Simulation summary

With r²SCAN+rVV10, we obtain for a slab model of the orthorhombic Pca21 Hf0.5Zr0.5O2 (001) surface (free-standing, 6 cation layers) (polar axis c, Hf and Zr in alternate planes, at -3% biaxial strain, with 1 × (OH⁻ added on the positive face and H⁺ added on the negative face) per 25 Å² cell) (remark: not checked against measurements) an effective coordination number (ECN) in cation layer 1, counting from the positively polarised face of 5.6, an effective coordination number (ECN) in cation layer 2, counting from the positively polarised face of 6.7, an effective coordination number (ECN) in cation layer 3, counting from the positively polarised face of 6.8, an effective coordination number (ECN) in cation layer 4, counting from the positively polarised face of 6.8, an effective coordination number (ECN) in cation layer 5, counting from the positively polarised face of 6.6 and an effective coordination number (ECN) in cation layer 6, counting from the positively polarised face of 5.8.
With r²SCAN+rVV10, we obtain for a slab model of the orthorhombic Pca21 ZrO2 (001) surface (free-standing, 2 cation layers) (P along c, adsorption of 1 OH⁻ on the P+ surface and 1 H⁺ on the P− surface per 27 Å²) (remark: not checked against measurements; it may have no barrier to the lower form; only metastable) an effective coordination number (ECN) in cation layer 1, counting from the positively polarised face of 5.3 and an effective coordination number (ECN) in cation layer 2, counting from the positively polarised face of 5.6.
Calculations on a substrate-free HfO2 film 8 cation layers thick, cut parallel to the (001) plane of the tetragonal P42/nmc crystal (Miller indices referred to a 3.6 × 3.6 × 5.2 Å cell, 2 H2O adsorbed per 25 Å² surface cell on each side) with r²SCAN+rVV10 (remark: not checked against measurements; it may have no barrier to the lower form; only metastable) yield an effective co-ordination number of cation layer 1, counting inwards from each face and averaging the two of 7.6, an effective co-ordination number of cation layer 2, counting inwards from each face and averaging the two of 6.9, an effective co-ordination number of cation layer 3, counting inwards from each face and averaging the two of 7.2 and an effective co-ordination number of cation layer 4, counting inwards from each face and averaging the two of 7.1.